Computed values

| compound | case | method | remark | ¹⁷⁷Hf Fermi contact hyperfine interaction [MHz] | ¹⁷⁷Hf anisotropic hyperfine parameter b (A∥ = a + 2b) [MHz] |
|---|---|---|---|---|---|
| monoclinic hafnium(IV) oxide | (Al_Hf–H_i) defect complex, charge +1, spin 1/2, about C1 symmetry, nucleus: Hf with 7 O at 2.01 to 2.29 Å, 2.13 Å from the atom with the most spin | HSE06 | a lower, rearranged state exists; the isotropic part lacks core polarization | -21.3 | -0.73 |